PBEsol on r²SCAN geometries run on Zr interstitial in a-TiSi, largest interstitial voids as initial sites, relaxed, arithmetic mean over sites (remark: the same calculation in r2SCAN missed its lab check; a learned potential made the glass; single hops understate the barrier to diffusion) finished: barrier of the easiest single hop = 2.47 eV, solution energy at the easiest hop's saddle (against bulk Zr) = 2.05 eV
HSE06 on r²SCAN geometries run on amorphous gallium zinc oxide with an atomic Ga:Zn ratio of 5:1, O atom (bonded to 3 Ga and 1 Zn at 1.88 to 2.07 Å), no defects, quench #5 (remark: such values missed their lab check; a learned potential made the glass) finished: quadrupole coupling C_Q of ¹⁷O = 2.39 MHz
BEEF-vdW on rev-vdW-DF2 geometries run on pristine Co(0001), ordered monolayer of the thiol C18H38S (R-SH → RS* + ½ H2, R = octadecyl), 3.81 × 10¹⁴ molecules/cm², 1 per cell (remark: this kind of calculation missed its lab check; such changes were mostly too negative) finished: change in work function on coating = -1.61 eV
r²SCAN on HSE06 geometries run on diamond cubic Si (Fd-3m), S on Si's site next to S on Si's site, charge +1, spin 1/2, about D3d symmetry, nucleus: Si with 4 Si at 2.35 to 2.37 Å, 2.36 Å from the atom with the most spin, mean of 12 alike (remark: probably depends on the cell's size; sensitive to the k-mesh) finished: net spin on the atom (in its Voronoi cell) = 0.009 electrons
harmonic transition-state theory on rev-vdW-DF2 run on dissociation of Al(CH3)2Cl* into Al(CH3)Cl* and CH3* on the Al-terminated Al3Ti(110) slab precovered by CH3CH(CH3)O at 3.6 per nm², slab area 1.4 × 10⁻¹⁴ cm² per cell (remark: this method missed its lab check on clean surfaces' barriers; the layer rearranges into a higher form than its reference, and a lower one may exist; an adsorbed state may be short-lived; no saddle, and the path may rise further; may be too fast, as any rise to the separated fragments isn't counted) finished: log10 of the forward rate constant in s⁻¹ (200 °C) = 7.2, log10 of the forward rate constant in s⁻¹ (300 °C) = 7.9, log10 of the forward rate constant in s⁻¹ (400 °C) = 8.4
PBE0-D3(BJ)//ωB97X-D3(BJ) run on gas-phase dissociative ionization e⁻ + Ti(SiMe3)(OMe)3 → Ti(SiMe3)(OMe)2 + OCH3⁺ (rearranged) + 2 e⁻ (remark: not checked against measurements) finished: thermochemical threshold energy at 0 K = 11.68 eV
LDA on r²SCAN+rVV10 geometries run on shorted metal-ferroelectric-metal structure of Pca2_1 Hf0.5Zr0.5O2(001) with Mo(110) as top and bottom electrodes, 8 cation planes thick, ordered alloy, bcc Mo strained to fit the film, abrupt single-domain model, polarization counted from cubic fluorite, with Sr in place of all the outermost cations and 1 O removed for each outermost cation at its top interface, polarized toward the top interface (remark: not checked against measurements; the film became distorted at an interface) finished: out-of-plane electric field in the film (negative if it opposes the polarization) = 3.5 MV/cm
HSE06 on r²SCAN+rVV10 geometries run on wurtzite-type Al0.67Sc0.33N with yttrium substituted on 16.7% of the cation sites, (0001) film under -3% biaxial strain, one quasirandom Al24Sc16Y8N48 supercell, lowest of the unconstrained polarization-reversal paths found, 48 f.u. reversed finished: calculated band gap (at the transition state) = 3.9 eV
r2SCAN run on SrO (Fm-3m), cleavage on the (211) plane, cut between atomic planes 1.05 Å apart, with Sr and O outermost on both sides (remark: on a k-mesh that may miss the band edges) finished: calculated band gap (at a rigid opening of 0.15 Å) = 3.76 eV, calculated band gap (at a rigid opening of 0.3 Å) = 3.66 eV, calculated band gap (at a rigid opening of 0.45 Å) = 3.49 eV, calculated band gap (at a rigid opening of 0.6 Å) = 3.29 eV, calculated band gap (at a rigid opening of 0.8 Å) = 3.02 eV, calculated band gap (at a rigid opening of 0.87 Å) = 2.92 eV
r²SCAN+rVV10//rev-vdW-DF2 run on the reaction SiFI2* → SiI2* + F* on Mo/Si-terminated tetragonal MoSi2(110) (remark: the same calculation in rev-vdW-DF2 missed its lab check) finished: activation barrier from the adsorbed reactant = 1.52 eV
HSE06 run on clausthalite (lead monoselenide), substitutional Al on the Pb site (AlPb) (remark: this method missed its lab check) finished: highest stable charge = 1 e, lowest stable charge = 0.00 e
HSE06 run on tetragonal HfSiO4 (hafnium(IV) silicate) (I4_1/amd), Si–F defect pair (SiHf–FO), lowest-energy configuration for each charge state (remark: not checked against measurements) finished: lowest principal value of the elastic dipole (positive if it expands the crystal) (charge -1, Fermi level at the valence band top) = 9.5 eV, middle principal value of the elastic dipole (positive if it expands the crystal) (charge -1, Fermi level at the valence band top) = 14.1 eV, highest principal value of the elastic dipole (positive if it expands the crystal) (charge -1, Fermi level at the valence band top) = 16.8 eV
HSE06 (relaxed in HSE06) + transition-state theory with r²SCAN prefactors run on H interstitial in amorphous In-W-O (In:W = 14:1), simulation cell of 156 atoms, sample ID 4 (remark: a learned potential made the glass; the activation energy is too high, to judge by measurements on In-Ga-Zn oxides) finished: log10 of the defect's diffusivity in cm²/s (charge +1, at 100 °C) = -16.0, log10 of the defect's diffusivity in cm²/s (charge +1, at 200 °C) = -13.1, log10 of the defect's diffusivity in cm²/s (charge +1, at 300 °C) = -11.3, log10 of the defect's diffusivity in cm²/s (charge +1, at 400 °C) = -9.9
HISS run on rock salt magnesium monoxide, substitutional Cu on the Mg site (CuMg), μ_tot(q = 0) = 1 μB, μ_tot(q = -1) = 0 μB finished: mass-weighted displacement ΔQ between the charge states (0/-1) = 1.49 amu^½ Å, largest displacement of an atom between the charge states (0/-1) = 0.19 Å
RPBE//rev-vdW-DF2 run on the reaction Rh(EtCp)(cod)* + O* → Rh(cyclo[C(CHCH3)CHCHCHCH])(cod)* + OH* on Rh(100), cod: 1,5-cyclooctadiene (remark: this method puts whole depositions too far uphill; an adsorbed state has a lower form, perhaps behind a barrier; an adsorbate's ring lies on the surface, and has nearly left its metal) finished: reaction energy (each species adsorbed separately) = -0.68 eV
transition-state theory with Eckart tunneling on ωB97M-V//ωB97X-D3(BJ) run on gas-phase reaction C6H5NH2 + SiCl(OSiH3)3 → HCl + Si(OSiH3)3(NHC6H5), second reactant: a molecular model of a chloride; surface modeled: silica (remark: not checked against measurements) finished: log10 of the rate constant in cm³ molecule⁻¹ s⁻¹ (100 °C, high-pressure limit) = -23.1, log10 of the rate constant in cm³ molecule⁻¹ s⁻¹ (200 °C, high-pressure limit) = -21.9, log10 of the rate constant in cm³ molecule⁻¹ s⁻¹ (300 °C, high-pressure limit) = -21.0, log10 of the rate constant in cm³ molecule⁻¹ s⁻¹ (400 °C, high-pressure limit) = -20.4